Simulation summary

B2 nickel monoaluminide (Pm-3m) by DFT (r2SCAN) → lowest plasma frequency ω_p along any direction 7.35 eV, largest principal value of the plasma frequency tensor 7.35 eV, plasma frequency along the a axis 7.35 eV, plasma frequency for light polarized along b 7.35 eV, plasma energy along the c direction 7.35 eV, square root of the Fermi-surface average of v_F² 7.84 10⁵ m/s
Ni7Sr3N4 (Immm) by DFT (r2SCAN) → lowest plasma frequency ω_p along any direction 0.30 eV, largest principal value of the plasma frequency tensor 2.14 eV, plasma frequency along the a axis 2.14 eV, plasma frequency for light polarized along b 1.11 eV, plasma energy along the c direction 0.30 eV, square root of the Fermi-surface average of v_F² 1.83 10⁵ m/s
Lu2C (R-3m) by DFT (r2SCAN) → lowest plasma frequency ω_p along any direction 1.30 eV, largest principal value of the plasma frequency tensor 2.97 eV, plasma frequency along the a axis 2.97 eV, plasma frequency for light polarized along b 2.97 eV, plasma energy along the c direction 1.30 eV, square root of the Fermi-surface average of v_F² 3.43 10⁵ m/s
W5Al (Cmmm) by DFT (r2SCAN) → lowest plasma frequency ω_p along any direction 3.16 eV, largest principal value of the plasma frequency tensor 4.46 eV, plasma frequency along the a axis 4.46 eV, plasma frequency for light polarized along b 3.16 eV, plasma energy along the c direction 4.12 eV, square root of the Fermi-surface average of v_F² 4.80 10⁵ m/s
FeMoSi (Pnma) by DFT (r2SCAN) → lowest plasma frequency ω_p along any direction 1.28 eV, largest principal value of the plasma frequency tensor 2.65 eV, plasma frequency along the a axis 1.28 eV, plasma frequency for light polarized along b 2.65 eV, plasma energy along the c direction 1.89 eV, square root of the Fermi-surface average of v_F² 1.98 10⁵ m/s
TaZnAl (Amm2) by DFT (r2SCAN) → lowest plasma frequency ω_p along any direction 2.55 eV, largest principal value of the plasma frequency tensor 3.23 eV, plasma frequency along the a axis 3.23 eV, plasma frequency for light polarized along b 2.55 eV, plasma energy along the c direction 2.63 eV, square root of the Fermi-surface average of v_F² 5.03 10⁵ m/s
InWO4 (P2/c) by DFT (r2SCAN) → lowest plasma frequency ω_p along any direction 0.52 eV, largest principal value of the plasma frequency tensor 1.80 eV, plasma frequency along the a axis 1.77 eV, plasma frequency for light polarized along b 0.52 eV, plasma energy along the c direction 1.80 eV, square root of the Fermi-surface average of v_F² 1.98 10⁵ m/s
MnTi2 (I4/mmm) by DFT (r2SCAN) → lowest plasma frequency ω_p along any direction 3.34 eV, largest principal value of the plasma frequency tensor 3.71 eV, plasma frequency along the a axis 3.71 eV, plasma frequency for light polarized along b 3.71 eV, plasma energy along the c direction 3.34 eV, square root of the Fermi-surface average of v_F² 3.25 10⁵ m/s
CaAgSn (P-6m2) by DFT (PBEsol) → lowest plasma frequency ω_p along any direction 2.46 eV, largest principal value of the plasma frequency tensor 3.37 eV, plasma frequency along the a axis 3.37 eV, plasma frequency for light polarized along b 3.37 eV, plasma energy along the c direction 2.46 eV, square root of the Fermi-surface average of v_F² 6.03 10⁵ m/s
CuNbTe2 (P21/m) by DFT (r2SCAN) → lowest plasma frequency ω_p along any direction 1.40 eV, largest principal value of the plasma frequency tensor 2.45 eV, square root of the Fermi-surface average of v_F² 3.21 10⁵ m/s, ρλ product 41.4 10⁻¹⁶ Ω m², ρλ along the best axis 28.3 10⁻¹⁶ Ω m², resistivity–mean free path product along the least favorable axis 74.3 10⁻¹⁶ Ω m²
Sn2Co3S2 (R-3m) by DFT (r2SCAN) → lowest plasma frequency ω_p along any direction 1.31 eV, largest principal value of the plasma frequency tensor 1.33 eV, plasma frequency along the a axis 1.33 eV, plasma frequency for light polarized along b 1.33 eV, plasma energy along the c direction 1.31 eV, square root of the Fermi-surface average of v_F² 2.08 10⁵ m/s
GaCuY2Ge2 (P-6m2) by DFT (r2SCAN) → lowest plasma frequency ω_p along any direction 1.71 eV, largest principal value of the plasma frequency tensor 5.17 eV, plasma frequency along the a axis 5.17 eV, plasma frequency for light polarized along b 5.17 eV, plasma energy along the c direction 1.71 eV, square root of the Fermi-surface average of v_F² 5.79 10⁵ m/s
Bi3Ba6O2 (I4/mmm) by r²SCAN+rVV10 → lowest plasma frequency ω_p along any direction 0.30 eV, largest principal value of the plasma frequency tensor 1.92 eV, plasma frequency along the a axis 1.92 eV, plasma frequency for light polarized along b 1.92 eV, plasma energy along the c direction 0.30 eV, square root of the Fermi-surface average of v_F² 2.45 10⁵ m/s
CoNiO3 (R-3) by DFT (r2SCAN) → lowest plasma frequency ω_p along any direction 1.49 eV, largest principal value of the plasma frequency tensor 1.72 eV, plasma frequency along the a axis 1.72 eV, plasma frequency for light polarized along b 1.72 eV, plasma energy along the c direction 1.49 eV, square root of the Fermi-surface average of v_F² 1.60 10⁵ m/s
Sc6SbSe5 (C2/m) by DFT (r2SCAN) → lowest plasma frequency ω_p along any direction 3.50 eV, largest principal value of the plasma frequency tensor 4.16 eV, plasma frequency along the a axis 4.03 eV, plasma frequency for light polarized along b 4.16 eV, plasma energy along the c direction 3.51 eV, square root of the Fermi-surface average of v_F² 4.80 10⁵ m/s
MoTa6 (C2/m) by DFT (r2SCAN) → lowest plasma frequency ω_p along any direction 5.15 eV, largest principal value of the plasma frequency tensor 7.60 eV, plasma frequency along the a axis 5.30 eV, plasma frequency for light polarized along b 7.60 eV, plasma energy along the c direction 6.02 eV, square root of the Fermi-surface average of v_F² 5.08 10⁵ m/s